Simulation summary

[HSE] C in Fd-3m, Au on C's site, charge +2, spin 1/2, about C3v symmetry, nucleus: C with 4 C at 1.52 to 1.54 Å, 3.64 Å from the atom with the most spin, mean of 3 alike: principal ¹³C hyperfine value (smallest in size) = 5.98 MHz, principal ¹³C hyperfine value (middle in size) = 6.08 MHz, principal ¹³C hyperfine value (largest in size) = 10.7 MHz, core-polarization part of the isotropic ¹³C hyperfine coupling = -1.26 MHz
[HSE] 3C-silicon carbide, antisite C on the Si sublattice paired with antisite C on the Si sublattice, 3C polytype, charge +1, spin 1/2, about Cs symmetry, nucleus: C with 4 C at 1.57 to 1.67 Å, part of the defect, 1.57 Å from the atom with the most spin: principal ¹³C hyperfine value (smallest in size) = -23.3 MHz, principal ¹³C hyperfine value (middle in size) = -24.9 MHz, principal ¹³C hyperfine value (largest in size) = -25.8 MHz, core-polarization part of the isotropic ¹³C hyperfine coupling = 2.80 MHz